First-principles data

At the HSE06 at r2SCAN's lattice level, the Y–N complex ($\mathrm{Y_{Al}}$–$\mathrm{N_{i}}$) in 2H-AlN (q = -1, point group Cs) shows a N-N bond distance at the defect site of 1.470 Å.

According to r2SCAN+rVV10, an N atom (in N2; bonded to N) of reacted N2O (split into N2 (on Pt) and O (on Pt)) on clean Pt(111) surface (surface coverage 0.94 nm⁻²) (remark: other products may be lower) has a N–N bond length of 1.10 Å and a vertical position with respect to the top non-H surface atom prior to adsorption of 3.2 Å.